With HSE06 hybrid DFT, we obtain for vacant O site near the boundary between non-crystalline Al2O3 and non-crystalline InGaZn4O7 (at a depth of 5.0 Å in amorphous InGaZn4O7 from interface 1, with 1 Ga and 3 Zn nearest neighbors) (remark: one site in one model) a net spin moment (charge state +2) of 0.00 μB and a shortest distance across the vacancy, Zn-Zn (charge state +2) of 3.39 Å.